DFT results

r²SCAN run on sulvanite-type copper vanadium selenide finished: mean atomic volume = 22 A^3/atom
r²SCAN run on Pt₂NiHf₃ [C2/c, monoclinic], (010) surface, no spin finished: surface energy per unit area = 1.8 J/m2